Computed values

Mg3TiO4 [I4/mmm] | r2SCAN+U | shear modulus: 119 GPa | Young's modulus: 288 GPa
ZrSnS (100) [P4/nmm, tetragonal] | r2SCAN+rVV10 | surface energy: 0.54 J/m2
ordered NbSe0.2S0.8 [P-6m2, hexagonal] | PBEsol | magnetic moment: 0.00 μB/atom
cobalt monoboride [Pnma, orthorhombic] | r2SCAN | density: 7.67 g/cm³ | energy above competing phases: -128 meV/atom | cohesive energy: 5.75 eV/atom | states at Fermi level: 0.11 per eV per atom [observed: density = 7.32 g/cm³ (theoretical density)]
Gd2Si3O9 [P6_3/mcm, hexagonal] | r2SCAN | lowest optical vibration at Γ: 19 cm⁻¹
ruthenium tetraphosphide [C2/c, monoclinic] | r2SCAN | shear modulus: 113 GPa | Young's modulus: 274 GPa
KBa2CrNbReO9 [P3m1, trigonal] | r2SCAN | bulk modulus: 177 GPa
Mo2OsAl4B2 [Cmmm, orthorhombic] | r2SCAN | density: 7.67 g/cm³ | energy above competing phases: 4 meV/atom | cohesive energy: 5.65 eV/atom | states at Fermi level: 0.15 per eV per atom
LiAl2Ti2NbO10 [Amm2] | r2SCAN (remark: without LO-TO splitting) | highest zone-center phonon: 876 cm-1
Li2Pb2Te3 [R-3m, rhombohedral] | r2SCAN+rVV10 | calculated band gap: 1.52 eV
Sc3CN [P3m1], (01-13) surface | r2SCAN | surface energy: 1.33 J/m2
MgV2O3 [P-3m1, trigonal] | r2SCAN+U | volume: 9.8 Å³/atom
MnSi3P5 [P1, triclinic] | r2SCAN | formation energy: -0.23 eV/atom
Al4GeAs3 [P-43m] | r2SCAN | formation energy: -0.36 eV/atom
Ni6Zn [R-3, rhombohedral] | r2SCAN | largest atomic moment: 0.66 μB | magnetisation: 0.54 T | size of the spin polarisation at Fermi level: 68 % | lead of parallel spins over the best other order: 43 meV per magnetic atom
Cs2In2O3 [Pnc2] | DD-r2SCANH with spin-orbit coupling | calculated band gap: 3.19 eV